We ran r2SCAN+rVV10 on SrAl2Se4 [Cccm] and found that its dE_g/dP is 4.3 meV/GPa, its calculated hydrostatic deformation potential of the gap (dE_g/dlnV) is -0.15 eV and its B is 35.5 GPa. When C<sub>8</sub>H<sub>16</sub>B<sub>2</sub>CaN<sub>4</sub> [Ccce] is calculated with r2SCAN+rVV10, the dE_g/dP is -55.1 meV/GPa, the calculated hydrostatic deformation potential of the gap (dE_g/dlnV) is 0.73 eV, the calculated direct-gap volume deformation potential a<sub>V</sub> is 0.73 eV and the B is 13.2 GPa. When CsHoSiS<sub>4</sub> [P2<sub>1</sub>2<sub>1</sub>2<sub>1</sub>] is calculated with r2SCAN+rVV10 (remark: 4f levels left out), the dE_g/dP is -32.2 meV/GPa, the calculated hydrostatic deformation potential of the gap (dE_g/dlnV) is 0.93 eV, the calculated direct-gap volume deformation potential a<sub>V</sub> is 0.97 eV and the B is 28.7 GPa. When BaSiB<sub>2</sub>Se<sub>6</sub> [P1] is calculated with r²SCAN, the dE_g/dP is -66.1 meV/GPa, the calculated hydrostatic deformation potential of the gap (dE_g/dlnV) is 2.71 eV, the calculated direct-gap volume deformation potential a<sub>V</sub> is 2.67 eV and the B is 40.9 GPa. We ran r²SCAN on SrIr<sub>4</sub>In<sub>2</sub>Ge<sub>4</sub> (strontium iridium indium germanide) [I-42m] and found that its dE_g/dP is 5.8 meV/GPa, its calculated hydrostatic deformation potential of the gap (dE_g/dlnV) is -0.84 eV, its calculated direct-gap volume deformation potential a<sub>V</sub> is -0.75 eV and its B is 145 GPa. When C3H3AgN2O3S [P21/c] is calculated with r2SCAN+rVV10, the dE_g/dP is -61.5 meV/GPa, the calculated hydrostatic deformation potential of the gap (dE_g/dlnV) is 1.53 eV, the calculated direct-gap volume deformation potential a<sub>V</sub> is 1.91 eV and the B is 25.0 GPa. We ran r2SCAN+rVV10 on Pd(NO<sub>3</sub>)<sub>2</sub> [P2<sub>1</sub>/c] and found that its dE_g/dP is -0.5 meV/GPa, its calculated hydrostatic deformation potential of the gap (dE_g/dlnV) is 0.01 eV and its B is 26.8 GPa. We ran r²SCAN on Ca<sub>3</sub>CrN<sub>4</sub> (calcium chromium nitride) [Pnma] and found that its dE_g/dP is 4.9 meV/GPa, its calculated hydrostatic deformation potential of the gap (dE_g/dlnV) is -0.49 eV, its calculated direct-gap volume deformation potential a<sub>V</sub> is -0.49 eV and its B is 100 GPa. When cubic RbMnF<sub>3</sub> is calculated with r2SCAN+U, the dE_g/dP is -0.8 meV/GPa, the calculated hydrostatic deformation potential of the gap (dE_g/dlnV) is 0.05 eV, the calculated direct-gap volume deformation potential a<sub>V</sub> is -0.25 eV, the fractional change in magnetic moment per fractional change in volume is 0.07 and the B is 69.1 GPa. As measured, it has a bulk modulus of 67.23 GPa (perovskite (cubic), 295 K, adiabatic, ultrasonic pulse). When C<sub>8</sub>H<sub>5</sub>Mn<sub>2</sub>NO<sub>8</sub> [P-1] is calculated with r2SCAN+rVV10, the dE_g/dP is -134 meV/GPa, the calculated hydrostatic deformation potential of the gap (dE_g/dlnV) is 4.20 eV, the calculated direct-gap volume deformation potential a<sub>V</sub> is 4.21 eV, the fractional change in magnetic moment per fractional change in volume is 0.02 and the B is 31.4 GPa. When Sr2GeO4 [Pna21] is calculated with r²SCAN, the dE_g/dP is 69.6 meV/GPa, the calculated hydrostatic deformation potential of the gap (dE_g/dlnV) is -5.89 eV, the calculated direct-gap volume deformation potential a<sub>V</sub> is -5.89 eV and the B is 84.5 GPa. We ran r²SCAN on Cs2NaFe(CN)6 [P21/c] and found that its dE_g/dP is -20.1 meV/GPa, its calculated hydrostatic deformation potential of the gap (dE_g/dlnV) is 0.42 eV, its calculated direct-gap volume deformation potential a<sub>V</sub> is 0.42 eV, its fractional change in magnetic moment per fractional change in volume is 0.01 and its B is 20.6 GPa. We ran r2SCAN+U+rVV10 on CsFeCl<sub>4</sub> (cesium iron chloride) [Pnma] and found that its dE_g/dP is -69.5 meV/GPa, its calculated hydrostatic deformation potential of the gap (dE_g/dlnV) is 0.87 eV, its calculated direct-gap volume deformation potential a<sub>V</sub> is 0.87 eV, its fractional change in magnetic moment per fractional change in volume is 0.03 and its B is 12.5 GPa. When Sr<sub>2</sub>InAlO<sub>5</sub> (strontium indium aluminum oxide) [Cmc2<sub>1</sub>] is calculated with r²SCAN, the dE_g/dP is 52.0 meV/GPa, the calculated hydrostatic deformation potential of the gap (dE_g/dlnV) is -4.01 eV, the calculated direct-gap volume deformation potential a<sub>V</sub> is -4.01 eV and the B is 77.1 GPa. When Bi<sub>2</sub>MgSe<sub>4</sub> (bismuth magnesium selenide) [Fd-3m] is calculated with r2SCAN+rVV10, the dE_g/dP is 9.9 meV/GPa, the calculated hydrostatic deformation potential of the gap (dE_g/dlnV) is -0.54 eV, the calculated direct-gap volume deformation potential a<sub>V</sub> is -1.62 eV and the B is 54.0 GPa. We ran r²SCAN on AgPS [Pnma] and found that its dE_g/dP is -4.1 meV/GPa, its calculated hydrostatic deformation potential of the gap (dE_g/dlnV) is 0.24 eV, its calculated direct-gap volume deformation potential a<sub>V</sub> is -1.66 eV and its B is 59.0 GPa. When Co<sub>2</sub>Ti<sub>3</sub>P<sub>6</sub>TeO<sub>24</sub> [R3] is calculated with r2SCAN+U, the dE_g/dP is -6.8 meV/GPa, the calculated hydrostatic deformation potential of the gap (dE_g/dlnV) is 0.66 eV, the calculated direct-gap volume deformation potential a<sub>V</sub> is 0.72 eV, the fractional change in magnetic moment per fractional change in volume is 0.08 and the B is 97.0 GPa. We ran r²SCAN on Co3(C4O4)2(OH)2 [C2/m] and found that its dE_g/dP is 8.8 meV/GPa, its calculated hydrostatic deformation potential of the gap (dE_g/dlnV) is -0.34 eV, its calculated direct-gap volume deformation potential a<sub>V</sub> is 0.06 eV, its fractional change in magnetic moment per fractional change in volume is 0.00 and its B is 39.1 GPa. When Ni2FeV3(PO4)6 [P1] is calculated with r2SCAN+U, the dE_g/dP is -12.3 meV/GPa, the calculated hydrostatic deformation potential of the gap (dE_g/dlnV) is 1.83 eV, the calculated direct-gap volume deformation potential a<sub>V</sub> is 1.82 eV, the fractional change in magnetic moment per fractional change in volume is 0.08 and the B is 149 GPa. We ran r²SCAN on Sr<sub>4</sub>Hf<sub>3</sub>O<sub>10</sub> (strontium hafnium oxide) [I4/mmm] and found that its dE_g/dP is 10.4 meV/GPa, its calculated hydrostatic deformation potential of the gap (dE_g/dlnV) is -1.60 eV, its calculated direct-gap volume deformation potential a<sub>V</sub> is -0.08 eV and its B is 153 GPa. We ran r2SCAN+rVV10 on MnHfSe<sub>3</sub> (manganese hafnium selenide) [Ama2] and found that its dE_g/dP is -106 meV/GPa, its calculated hydrostatic deformation potential of the gap (dE_g/dlnV) is 3.09 eV, its calculated direct-gap volume deformation potential a<sub>V</sub> is 3.06 eV, its fractional change in magnetic moment per fractional change in volume is 0.10 and its B is 29.3 GPa. We ran r2SCAN+rVV10 on AsO<sub>2</sub> [Pnma] and found that its dE_g/dP is 7.4 meV/GPa, its calculated hydrostatic deformation potential of the gap (dE_g/dlnV) is -0.27 eV and its B is 36.3 GPa. When GdAgTe2 [P-421m] is calculated with r2SCAN+rVV10, the dE_g/dP is -32.9 meV/GPa, the calculated hydrostatic deformation potential of the gap (dE_g/dlnV) is 1.48 eV, the calculated direct-gap volume deformation potential a<sub>V</sub> is 1.44 eV, the fractional change in magnetic moment per fractional change in volume is 0.00 and the B is 44.9 GPa. We ran r2SCAN+U on LiFeGe<sub>2</sub>O<sub>6</sub> [C2/c] and found that its dE_g/dP is -0.2 meV/GPa, its calculated hydrostatic deformation potential of the gap (dE_g/dlnV) is 0.02 eV, its calculated direct-gap volume deformation potential a<sub>V</sub> is 0.00 eV, its fractional change in magnetic moment per fractional change in volume is 0.06 and its B is 99.2 GPa.